DFT results

| Crystal | Space group | Case | Functional | Mean outward shift of the defect site's first shell of neighbours [Å] | Largest shift of a host atom [Å] |
|---|---|---|---|---|---|
| SnGe7Te8 | Pm | neutral Te-on-Ge antisite (site 1 of 5), 32-atom cell | r²SCAN | 0.143 | 0.285 |
| MgCdZn2O4 | I-4 | Vac_Mg (q = 0), calculated in a cell of 32 atoms | HSE | 0.403 | 0.406 |
| In6AlP2As5 | Cm | Vac_In (q = 0) (site 3 of 6), calculated in a cell of 42 atoms | r²SCAN | -0.304 | 0.329 |
| FeZn2Al6 | P-62m | neutral Zn vacancy, 27-atom cell | r²SCAN | -0.031 | 0.083 |